DFT results

- monoclinic gallia, Pt replacing Ga, charge 0, spin 1/2, on the Ga site with 6 O at a mean 2.00 Å, about C1 symmetry, nucleus: O with 2 Ga at 1.84 to 1.95 Å and 1 Pt at 2.02 Å, 2.02 Å from the atom with the most spin: r2SCAN on HSE06 geometries nuclear quadrupole coupling constant of ¹⁷O 6.82 MHz, ∫(ρ↑ − ρ↓) dV over the atom's Voronoi cell 0.014 electrons
- sapphire (aluminium oxide), Mn replacing Al, charge +1, spin 3/2, about C3 symmetry, nucleus: O with 3 Al at 1.88 to 2.02 Å and 1 Mn at 1.92 Å, 1.92 Å from the atom with the most spin, mean of 3 alike: PBEsol on HSE06 geometries (remark: the sign means little, as η is near 1) nuclear quadrupole coupling constant of ¹⁷O -3.11 MHz
- HfZrO4 (hafnium zirconate) in Pc, monoclinic, defect pair of Sr replacing Hf and W replacing Hf, polar orthorhombic phase, Hf and Zr in alternate (001) planes, charge +1, spin 1/2, about C1 symmetry, nucleus: O with 1 Hf at 2.08 Å, 1 O at 2.08 Å, 1 Zr at 2.10 Å and 1 Sr at 2.32 Å, with the most spin: r2SCAN on HSE06 geometries (remark: this charge is never the stable one) nuclear quadrupole coupling constant of ¹⁷O -9.09 MHz, ∫(ρ↑ − ρ↓) dV over the atom's Voronoi cell 0.562 electrons
- HfSiO4 (hafnium(IV) silicate) in I41/amd, tetragonal, defect pair of Ti replacing Hf and a H interstitial, charge 0, spin 1/2, about C1 symmetry, nucleus: O with 1 Si at 1.62 Å, 1 Ti at 2.14 Å and 1 Hf at 2.23 Å, 2.14 Å from the atom with the most spin: r2SCAN on HSE06 geometries (remark: the sign means little, as η is near 1) nuclear quadrupole coupling constant of ¹⁷O 2.68 MHz
- monoclinic HfO2 in P21/c, N on O's site next to Sn on Hf's site, charge +2, spin 1/2, on the O site with 3 Hf at a mean 2.08 Å, about C1 symmetry, nucleus: O with 3 Hf at 2.05 to 2.15 Å, 2.6 Å from the atom with the most spin: HSE06 (remark: the sign means little, as η is near 1) nuclear quadrupole coupling constant of ¹⁷O 0.79 MHz, asymmetry parameter of the electric-field-gradient (EFG) tensor 0.92
- rutile titanium(IV) oxide, Co replacing Ti, charge 0, spin 1/2, about C1 symmetry, nucleus: O with 3 Ti at 1.94 to 1.96 Å, 4.05 Å from the atom with the most spin: r2SCAN on HSE06 geometries (remark: a lower, rearranged state exists) nuclear quadrupole coupling constant of ¹⁷O 1.40 MHz, ∫(ρ↑ − ρ↓) dV over the atom's Voronoi cell 0.005 electrons
- α-quartz SiO2 in P3221, Ir on Si's site, charge -1, spin 1, about C2 symmetry, nucleus: O with 1 Si at 1.60 Å and 1 Ir at 1.95 Å, 1.95 Å from the atom with the most spin, mean of 2 alike: r2SCAN on HSE06 geometries nuclear quadrupole coupling constant of ¹⁷O -4.78 MHz, ∫(ρ↑ − ρ↓) dV over the atom's Voronoi cell 0.127 electrons
- bixbyite yttrium(III) oxide, defect pair of Ca replacing Y and Zr replacing Y, charge +1, spin 1/2, on the Y site with 6 O at a mean 2.28 Å and the Y site with 6 O at a mean 2.28 Å, about C1 symmetry, nucleus: O with 4 Y at 2.26 to 2.35 Å, 2.83 Å from the atom with the most spin: r2SCAN on HSE06 geometries nuclear quadrupole coupling constant of ¹⁷O -1.90 MHz, ∫(ρ↑ − ρ↓) dV over the atom's Voronoi cell 0.091 electrons
- m-zirconium oxide, Ni replacing Zr, charge -2, spin 1, about C1 symmetry, nucleus: O with 3 Zr at 2.11 to 2.21 Å and 1 Ni at 2.21 Å, 2.21 Å from the atom with the most spin: r2SCAN on HSE06 geometries nuclear quadrupole coupling constant of ¹⁷O -1.42 MHz, ∫(ρ↑ − ρ↓) dV over the atom's Voronoi cell 0.033 electrons
- hexagonal lanthanum(III) oxide, Zn replacing La, charge -2, spin 1/2, about Cs symmetry, nucleus: O with 4 La at 2.35 to 2.41 Å, 3.75 Å from the atom with the most spin: r2SCAN on HSE06 geometries (remark: this charge is never the stable one) nuclear quadrupole coupling constant of ¹⁷O -0.21 MHz, ∫(ρ↑ − ρ↓) dV over the atom's Voronoi cell 0.048 electrons
- ZnO (zinc monoxide), K replacing Zn, charge 0, spin 1/2, about Cs symmetry, nucleus: O with 3 Zn at 2.04 to 2.07 Å and 1 K at 2.39 Å, with the most spin: r2SCAN on HSE06 geometries nuclear quadrupole coupling constant of ¹⁷O -3.02 MHz, ∫(ρ↑ − ρ↓) dV over the atom's Voronoi cell 0.394 electrons